Relaxed structures from a DFT study of CH3CH2O adsorbed on Mo(110) precovered with 1.7 PhEt per nm²

They can include metastable forms and reference structures, such as a clean host or a free molecule. Learned potentials proposed many of the starting structures, and made any amorphous part.

A slab (C26H35Mo100O), relaxed in rev-vdW-DF2 with the first 50 atoms held:
162
Lattice="13.6343 0 0 -4.5448 12.8545 0 0 0 25" pbc="T T F"
Mo 0 0 6
Mo 2.727 0 6
Mo 5.454 0 6
Mo 8.181 0 6
Mo 10.907 0 6
Mo -0.909 2.571 6
Mo 1.818 2.571 6
Mo 4.545 2.571 6
Mo 7.272 2.571 6
Mo 9.998 2.571 6
Mo -1.818 5.142 6
Mo 0.909 5.142 6
Mo 3.636 5.142 6
Mo 6.363 5.142 6
Mo 9.089 5.142 6
Mo -2.727 7.713 6
Mo 0 7.713 6
Mo 2.727 7.713 6
Mo 5.454 7.713 6
Mo 8.181 7.713 6
Mo -3.636 10.284 6
Mo -0.909 10.284 6
Mo 1.818 10.284 6
Mo 4.545 10.284 6
Mo 7.272 10.284 6
Mo 0.909 1.286 8.226
Mo 3.636 1.286 8.226
Mo 6.363 1.286 8.226
Mo 9.089 1.286 8.226
Mo 11.816 1.286 8.226
Mo 0 3.856 8.226
Mo 2.727 3.856 8.226
Mo 5.454 3.856 8.226
Mo 8.181 3.856 8.226
Mo 10.907 3.856 8.226
Mo -0.909 6.427 8.226
Mo 1.818 6.427 8.226
Mo 4.545 6.427 8.226
Mo 7.272 6.427 8.226
Mo 9.999 6.427 8.226
Mo -1.818 8.998 8.226
Mo 0.909 8.998 8.226
Mo 3.636 8.998 8.226
Mo 6.363 8.998 8.226
Mo 9.089 8.998 8.226
Mo -2.727 11.569 8.226
Mo 0 11.569 8.226
Mo 2.727 11.569 8.226
Mo 5.454 11.569 8.226
Mo 8.181 11.569 8.226
Mo 10.92 0.003 10.441
Mo -0.894 2.57 10.439
Mo 4.551 2.565 10.442
Mo 0.887 5.141 10.444
Mo 6.373 5.145 10.439
Mo -2.711 7.717 10.437
Mo -0.889 10.287 10.442
Mo 4.562 10.285 10.415
Mo -1.817 12.838 10.447
Mo -0.004 0.013 10.46
Mo 1.836 2.556 10.471
Mo 7.266 2.589 10.455
Mo 10.019 2.561 10.468
Mo 3.636 5.131 10.468
Mo 9.093 5.123 10.455
Mo 11.796 5.14 10.46
Mo 0.005 7.718 10.481
Mo 2.727 7.709 10.463
Mo 5.462 7.716 10.456
Mo 8.201 7.7 10.463
Mo 1.83 10.271 10.475
Mo 7.256 10.291 10.452
Mo 9.994 10.291 10.474
Mo 0.896 12.852 10.452
Mo 3.634 12.853 10.477
Mo 0.93 1.28 12.585
Mo 9.074 1.292 12.58
Mo 0.026 3.844 12.573
Mo 8.212 3.843 12.57
Mo 10.948 3.833 12.59
Mo 2.684 3.92 12.613
Mo 4.618 6.382 12.564
Mo 7.263 6.405 12.596
Mo 0.87 9.026 12.646
Mo 3.654 8.96 12.605
Mo 6.355 8.977 12.573
Mo 9.052 8.982 12.58
Mo 2.743 11.542 12.565
Mo -2.703 11.573 12.564
Mo 0.033 11.563 12.595
Mo 3.65 1.29 12.693
Mo 11.829 1.264 12.697
Mo 5.458 3.82 12.695
Mo -0.894 6.371 12.721
Mo 1.885 6.416 12.651
Mo 9.994 6.437 12.718
Mo -1.774 8.996 12.667
Mo 8.222 11.547 12.742
Mo 5.469 11.552 12.69
Mo 6.403 1.255 12.751
O 2.208 8.09 14.076
C 10.175 0.418 14.585
C 3.883 3.049 14.575
C 10.066 8.049 14.595
C 11.269 5.907 14.737
C 4.875 0.798 14.794
H 9.287 1.044 14.838
H 2.998 3.683 14.837
C 6.661 11.047 14.844
C 12.623 0.24 14.908
C 11.456 1.064 14.881
C 6.205 1.387 14.932
C 3.674 1.613 14.85
C 6.322 2.833 14.9
C 5.17 3.676 14.883
H 7.073 6.169 14.909
C -1.089 6.604 14.911
C 9.99 6.606 14.881
C -1.106 8.053 14.929
H 9.141 8.612 14.857
C -2.322 8.784 14.855
C 7.983 11.648 14.936
C 5.454 11.836 14.866
H 11.265 4.857 15.072
H 0.233 12.614 15.147
H 7.274 3.26 15.238
H 6.574 10.004 15.178
H 3.331 11.751 15.239
H -0.078 0.68 15.266
H 5.207 4.662 15.347
H -0.23 8.577 15.316
H -2.369 9.783 15.296
H 11.477 2.047 15.356
H -0.273 6.076 15.411
H 8.784 11.084 15.424
H 6.978 0.817 15.451
H 1.647 1.783 15.493
C 2.304 8.059 15.518
H 2.32 0.142 15.636
H 3.609 6.343 15.613
H 4.47 7.907 15.561
H 4.213 10.262 15.582
C 4.274 11.359 15.678
C 2.552 1.214 15.78
H 9.045 4.931 15.799
C 7.585 6.518 15.838
C 9.025 6.033 15.9
H 1.433 7.506 15.906
H 7.501 7.615 15.871
H 2.245 9.103 15.874
C 3.586 7.388 15.967
H 6.996 6.109 16.675
H 9.426 6.257 16.91
H 3.645 7.388 17.067
C 4.365 11.757 17.157
C 2.885 1.491 17.253
H 4.403 12.852 17.272
H 3.098 2.559 17.412
H 3.772 0.921 17.569
H 5.275 11.342 17.617
H 3.494 11.388 17.723
H 2.046 1.21 17.909

A slab (C26H35Mo100O), relaxed in rev-vdW-DF2 with the first 50 atoms held:
162
Lattice="13.6343 0 0 -4.5448 12.8545 0 0 0 25" pbc="T T F"
Mo 0 0 6
Mo 2.727 0 6
Mo 5.454 0 6
Mo 8.181 0 6
Mo 10.907 0 6
Mo -0.909 2.571 6
Mo 1.818 2.571 6
Mo 4.545 2.571 6
Mo 7.272 2.571 6
Mo 9.998 2.571 6
Mo -1.818 5.142 6
Mo 0.909 5.142 6
Mo 3.636 5.142 6
Mo 6.363 5.142 6
Mo 9.089 5.142 6
Mo -2.727 7.713 6
Mo 0 7.713 6
Mo 2.727 7.713 6
Mo 5.454 7.713 6
Mo 8.181 7.713 6
Mo -3.636 10.284 6
Mo -0.909 10.284 6
Mo 1.818 10.284 6
Mo 4.545 10.284 6
Mo 7.272 10.284 6
Mo 0.909 1.286 8.226
Mo 3.636 1.286 8.226
Mo 6.363 1.286 8.226
Mo 9.089 1.286 8.226
Mo 11.816 1.286 8.226
Mo 0 3.856 8.226
Mo 2.727 3.856 8.226
Mo 5.454 3.856 8.226
Mo 8.181 3.856 8.226
Mo 10.907 3.856 8.226
Mo -0.909 6.427 8.226
Mo 1.818 6.427 8.226
Mo 4.545 6.427 8.226
Mo 7.272 6.427 8.226
Mo 9.999 6.427 8.226
Mo -1.818 8.998 8.226
Mo 0.909 8.998 8.226
Mo 3.636 8.998 8.226
Mo 6.363 8.998 8.226
Mo 9.089 8.998 8.226
Mo -2.727 11.569 8.226
Mo 0 11.569 8.226
Mo 2.727 11.569 8.226
Mo 5.454 11.569 8.226
Mo 8.181 11.569 8.226
Mo 8.172 -0.001 10.438
Mo 1.819 2.592 10.434
Mo 10 2.587 10.433
Mo 3.641 5.138 10.428
Mo 11.806 5.134 10.438
Mo -0.001 7.721 10.438
Mo 5.453 7.712 10.438
Mo 1.81 10.289 10.43
Mo 7.266 10.277 10.419
Mo 2.708 0.013 10.464
Mo 10.899 0 10.461
Mo -0.896 2.569 10.468
Mo 4.564 2.559 10.479
Mo 7.293 2.571 10.461
Mo 6.34 5.147 10.454
Mo 0.901 5.153 10.464
Mo 9.059 5.164 10.487
Mo -2.717 7.695 10.461
Mo 2.723 7.719 10.473
Mo 8.168 7.733 10.456
Mo -3.625 10.272 10.486
Mo -0.889 10.283 10.459
Mo 4.537 10.287 10.472
Mo 0.91 12.838 10.461
Mo 9.084 12.848 10.461
Mo 3.6 1.314 12.573
Mo 11.769 1.35 12.577
Mo 0.01 3.808 12.596
Mo 2.691 3.846 12.587
Mo 5.443 3.871 12.574
Mo 8.177 3.852 12.585
Mo 10.912 3.861 12.568
Mo 1.84 6.363 12.578
Mo 10.016 6.423 12.588
Mo 3.61 9.02 12.566
Mo 9.068 8.978 12.567
Mo -2.688 11.542 12.61
Mo -0.038 11.601 12.577
Mo 5.535 11.577 12.581
Mo 8.159 11.63 12.618
Mo 0.884 1.291 12.674
Mo 9.074 1.285 12.692
Mo -0.904 6.424 12.69
Mo 4.551 6.439 12.692
Mo 0.89 8.987 12.681
Mo 6.36 8.993 12.684
Mo 2.727 11.591 12.676
Mo 6.321 1.292 12.754
Mo 7.283 6.419 12.77
Mo -1.839 9.035 12.752
O -3.983 12.43 14.064
C 0.631 7.117 14.591
C 4.769 8.207 14.645
C 4.378 12.444 14.582
C 7.894 1.81 14.831
C 5.794 5.959 14.818
C -1.809 7.356 14.806
C 7.231 7.988 14.806
H 5.274 11.832 14.84
C 9.1 1.021 14.871
C 6.57 1.211 14.937
C -0.664 6.476 14.865
H 1.502 6.474 14.852
C 7.148 6.523 14.931
C 4.61 6.776 14.877
C 0.822 8.546 14.868
C -1.678 8.804 14.936
H 3.892 8.829 14.906
C 6.067 8.834 14.868
C -0.347 9.37 14.913
C 3.093 11.789 14.858
C 1.927 12.621 14.894
H 10.87 6.931 15.142
H 8.181 8.428 15.147
H 7.978 2.851 15.169
H 5.692 4.919 15.163
H 11.211 1.036 15.277
H 0.038 4.495 15.328
H -0.245 10.396 15.28
H 0.989 12.188 15.256
H 5.768 1.778 15.415
H 3.719 6.392 15.375
H 1.727 8.88 15.379
H -2.475 9.361 15.436
H 6.134 9.802 15.37
H 3.076 10.828 15.377
H 11.928 4.725 15.528
C -3.992 12.345 15.509
H 10.396 2.58 15.564
C 10.282 1.488 15.688
H 8.122 4.762 15.682
C -0.727 5.213 15.692
H 9.134 6.197 15.682
H -1.842 12.294 15.748
H 1.994 1.072 15.83
H 9.479 11.284 15.768
H 13.315 0.071 15.857
C 8.109 5.846 15.888
C 1.838 0.018 16.11
C 10.154 1.133 17.175
C -0.514 5.479 17.189
H -2.752 12.798 17.207
H 10.074 0.044 17.317
H 0.469 5.94 17.372
C 7.756 6.096 17.359
H 9.253 1.594 17.61
H 6.748 5.719 17.591
H -1.284 6.164 17.577
H 7.771 7.172 17.59
H 11.028 1.489 17.743
H -0.564 4.544 17.766
H 8.471 5.593 18.029

A slab (C26H35Mo100O), relaxed in rev-vdW-DF2 with the first 50 atoms held:
162
Lattice="13.6343 0 0 -4.5448 12.8545 0 0 0 25" pbc="T T F"
Mo 0 0 6
Mo 2.727 0 6
Mo 5.454 0 6
Mo 8.181 0 6
Mo 10.907 0 6
Mo -0.909 2.571 6
Mo 1.818 2.571 6
Mo 4.545 2.571 6
Mo 7.272 2.571 6
Mo 9.998 2.571 6
Mo -1.818 5.142 6
Mo 0.909 5.142 6
Mo 3.636 5.142 6
Mo 6.363 5.142 6
Mo 9.089 5.142 6
Mo -2.727 7.713 6
Mo 0 7.713 6
Mo 2.727 7.713 6
Mo 5.454 7.713 6
Mo 8.181 7.713 6
Mo -3.636 10.284 6
Mo -0.909 10.284 6
Mo 1.818 10.284 6
Mo 4.545 10.284 6
Mo 7.272 10.284 6
Mo 0.909 1.286 8.226
Mo 3.636 1.286 8.226
Mo 6.363 1.286 8.226
Mo 9.089 1.286 8.226
Mo 11.816 1.286 8.226
Mo 0 3.856 8.226
Mo 2.727 3.856 8.226
Mo 5.454 3.856 8.226
Mo 8.181 3.856 8.226
Mo 10.907 3.856 8.226
Mo -0.909 6.427 8.226
Mo 1.818 6.427 8.226
Mo 4.545 6.427 8.226
Mo 7.272 6.427 8.226
Mo 9.999 6.427 8.226
Mo -1.818 8.998 8.226
Mo 0.909 8.998 8.226
Mo 3.636 8.998 8.226
Mo 6.363 8.998 8.226
Mo 9.089 8.998 8.226
Mo -2.727 11.569 8.226
Mo 0 11.569 8.226
Mo 2.727 11.569 8.226
Mo 5.454 11.569 8.226
Mo 8.181 11.569 8.226
Mo 10.919 0.002 10.44
Mo -0.894 2.571 10.439
Mo 4.551 2.565 10.443
Mo 0.888 5.14 10.445
Mo 6.373 5.146 10.442
Mo 9.094 5.122 10.448
Mo -2.712 7.718 10.437
Mo -0.89 10.287 10.443
Mo 4.562 10.284 10.416
Mo 7.255 10.292 10.45
Mo -1.817 12.839 10.448
Mo -0.003 0.014 10.46
Mo 1.835 2.557 10.472
Mo 7.266 2.59 10.456
Mo 10.018 2.561 10.467
Mo 3.636 5.13 10.469
Mo 11.801 5.14 10.462
Mo 0.005 7.718 10.484
Mo 2.727 7.707 10.464
Mo 5.46 7.716 10.458
Mo 8.198 7.701 10.458
Mo -3.64 10.294 10.472
Mo 1.83 10.27 10.476
Mo 0.896 12.852 10.452
Mo 3.633 12.853 10.476
Mo 0.929 1.283 12.585
Mo 9.074 1.292 12.577
Mo 0.02 3.848 12.576
Mo 8.208 3.846 12.569
Mo 10.947 3.835 12.588
Mo 2.686 3.922 12.615
Mo 1.883 6.416 12.649
Mo 4.631 6.383 12.575
Mo 7.269 6.409 12.583
Mo 0.873 9.028 12.647
Mo 3.655 8.96 12.606
Mo 6.353 8.972 12.583
Mo 9.043 8.987 12.572
Mo 2.743 11.542 12.566
Mo -2.704 11.573 12.563
Mo 0.031 11.562 12.596
Mo 3.648 1.29 12.691
Mo 6.402 1.252 12.75
Mo 11.827 1.264 12.695
Mo 5.458 3.819 12.7
Mo -0.895 6.377 12.729
Mo 10.003 6.437 12.694
Mo -1.78 8.991 12.669
Mo 5.47 11.55 12.689
Mo 8.222 11.549 12.742
O 2.211 8.088 14.074
C 10.171 0.417 14.583
C 3.893 3.056 14.58
C 10.06 8.087 14.577
C 4.867 0.795 14.791
H 9.281 1.042 14.836
C 3.673 1.621 14.849
H 3.013 3.696 14.843
C 11.196 5.918 14.817
H 9.135 8.66 14.828
C 12.62 0.246 14.907
C 11.451 1.067 14.879
C 6.202 1.374 14.931
C 6.33 2.817 14.902
C 5.185 3.671 14.889
C -1.145 6.583 14.93
C 9.949 6.652 14.869
C -1.121 8.033 14.927
C -2.32 8.797 14.851
C 6.661 11.05 14.85
C 7.982 11.653 14.937
C 5.454 11.836 14.867
H 11.162 4.869 15.15
H 0.218 12.612 15.144
H 7.285 3.236 15.239
H 6.579 10.006 15.184
H 3.327 11.741 15.225
H -0.083 0.688 15.265
H 5.239 4.661 15.346
H 7.843 6.553 15.304
H -0.232 8.536 15.311
H -2.349 9.792 15.302
H 11.469 2.051 15.352
H -0.326 6.042 15.411
H 8.785 11.091 15.423
H 6.97 0.797 15.45
H 1.647 1.802 15.492
C 2.301 8.047 15.517
H 2.311 0.158 15.634
H 8.732 5.041 15.577
H 3.588 6.319 15.611
H 4.466 7.873 15.565
H 4.216 10.26 15.588
C 8.796 6.138 15.7
C 4.27 11.358 15.674
C 2.549 1.228 15.78
H 1.424 7.498 15.896
H 2.248 9.089 15.879
C 3.575 7.363 15.967
H 3.632 7.358 17.067
C 8.932 6.497 17.186
C 4.345 11.772 17.15
H 8.919 0.013 17.255
C 2.884 1.502 17.252
H 8.966 7.589 17.324
H 3.104 2.569 17.412
H 3.768 0.926 17.567
H 9.858 6.076 17.607
H 5.254 11.367 17.621
H 3.472 11.401 17.711
H 8.082 6.106 17.766
H 2.045 1.224 17.908

A slab (C24H30Mo100), relaxed in rev-vdW-DF2 with the first 50 atoms held:
154
Lattice="13.6343 0 0 -4.5448 12.8545 0 0 0 25" pbc="T T F"
Mo 0 0 6
Mo 2.727 0 6
Mo 5.454 0 6
Mo 8.181 0 6
Mo 10.907 0 6
Mo -0.909 2.571 6
Mo 1.818 2.571 6
Mo 4.545 2.571 6
Mo 7.272 2.571 6
Mo 9.998 2.571 6
Mo -1.818 5.142 6
Mo 0.909 5.142 6
Mo 3.636 5.142 6
Mo 6.363 5.142 6
Mo 9.089 5.142 6
Mo -2.727 7.713 6
Mo 0 7.713 6
Mo 2.727 7.713 6
Mo 5.454 7.713 6
Mo 8.181 7.713 6
Mo -3.636 10.284 6
Mo -0.909 10.284 6
Mo 1.818 10.284 6
Mo 4.545 10.284 6
Mo 7.272 10.284 6
Mo 0.909 1.286 8.226
Mo 3.636 1.286 8.226
Mo 6.363 1.286 8.226
Mo 9.089 1.286 8.226
Mo 11.816 1.286 8.226
Mo 0 3.856 8.226
Mo 2.727 3.856 8.226
Mo 5.454 3.856 8.226
Mo 8.181 3.856 8.226
Mo 10.907 3.856 8.226
Mo -0.909 6.427 8.226
Mo 1.818 6.427 8.226
Mo 4.545 6.427 8.226
Mo 7.272 6.427 8.226
Mo 9.999 6.427 8.226
Mo -1.818 8.998 8.226
Mo 0.909 8.998 8.226
Mo 3.636 8.998 8.226
Mo 6.363 8.998 8.226
Mo 9.089 8.998 8.226
Mo -2.727 11.569 8.226
Mo 0 11.569 8.226
Mo 2.727 11.569 8.226
Mo 5.454 11.569 8.226
Mo 8.181 11.569 8.226
Mo 8.173 0 10.437
Mo 1.823 2.578 10.445
Mo 10.004 2.585 10.44
Mo 3.642 5.136 10.428
Mo 11.805 5.132 10.441
Mo -0.002 7.72 10.437
Mo 5.454 7.712 10.437
Mo 1.809 10.29 10.43
Mo 7.279 10.279 10.428
Mo 9.084 12.847 10.445
Mo 2.716 0.008 10.454
Mo 10.899 0.004 10.463
Mo -0.902 2.566 10.465
Mo 4.569 2.562 10.476
Mo 7.293 2.571 10.46
Mo 0.902 5.149 10.463
Mo 6.343 5.148 10.455
Mo 9.06 5.163 10.489
Mo -2.719 7.692 10.46
Mo 2.723 7.718 10.471
Mo 8.168 7.729 10.455
Mo -3.62 10.264 10.476
Mo -0.893 10.287 10.468
Mo 4.538 10.286 10.471
Mo 0.912 12.839 10.469
Mo 0.91 1.284 12.624
Mo 3.592 1.306 12.586
Mo 11.846 1.282 12.591
Mo 0.013 3.829 12.591
Mo 8.185 3.847 12.585
Mo 10.926 3.843 12.562
Mo 2.707 3.857 12.587
Mo 5.448 3.868 12.577
Mo 1.841 6.37 12.577
Mo 10.008 6.427 12.585
Mo 3.605 9.018 12.565
Mo 9.077 8.999 12.576
Mo -2.761 11.604 12.586
Mo -0.038 11.596 12.578
Mo 5.514 11.564 12.576
Mo 8.174 11.587 12.587
Mo 6.325 1.298 12.747
Mo 9.091 1.283 12.683
Mo -0.905 6.427 12.684
Mo 4.551 6.438 12.69
Mo -1.843 9.03 12.746
Mo 0.888 8.99 12.678
Mo 6.355 8.988 12.689
Mo 2.728 11.592 12.679
Mo 7.287 6.415 12.771
C 0.629 7.137 14.588
C 4.764 8.199 14.64
C 4.383 12.443 14.585
C 7.916 1.819 14.812
C 5.789 5.951 14.819
C -1.811 7.36 14.807
C 7.225 7.98 14.817
H 5.273 11.825 14.847
C 9.117 1.02 14.861
C 6.587 1.229 14.932
C -0.662 6.488 14.862
H 1.504 6.501 14.852
C 7.142 6.516 14.936
C 4.605 6.768 14.873
C 0.808 8.569 14.865
C -1.692 8.808 14.93
H 3.886 8.821 14.9
C 6.061 8.825 14.872
C -0.366 9.385 14.908
C 3.092 11.802 14.866
C 1.934 12.642 14.909
H 8.01 2.86 15.148
H 10.87 6.929 15.142
H 5.687 4.912 15.164
H 8.172 8.422 15.162
H 11.228 1.006 15.287
H 0.048 4.503 15.304
H -0.276 10.413 15.272
H 0.993 12.219 15.271
H 5.792 1.805 15.41
H 3.713 6.383 15.371
H 1.71 8.91 15.377
H -2.498 9.368 15.41
H 6.127 9.793 15.372
H 3.066 10.837 15.376
H 10.436 2.573 15.524
H 11.939 4.73 15.519
C 10.303 1.486 15.674
H 8.108 4.75 15.684
C -0.716 5.217 15.679
H 9.131 6.177 15.674
C 8.105 5.834 15.887
C 10.154 1.173 17.169
C -0.49 5.469 17.176
H 10.053 0.089 17.337
H 0.494 5.929 17.354
C 7.763 6.09 17.36
H 9.259 1.663 17.584
H 6.752 5.724 17.599
H -1.257 6.149 17.578
H 7.791 7.167 17.589
H 11.032 1.523 17.733
H -0.533 4.528 17.744
H 8.477 5.581 18.025
